{"compound": "AlP3O6N2", "space_group": "C2, no. 5", "method": "HSE", "computed minimum direct energy gap [eV]": 6.96}
{"compound": "Li4SnTe4", "space_group": "Aea2, no. 41", "method": "HSEsol", "computed minimum direct energy gap [eV]": 1.89, "calculated density [g/cm³]": 4.14, "energy relative to competing phases [meV/atom]": 26}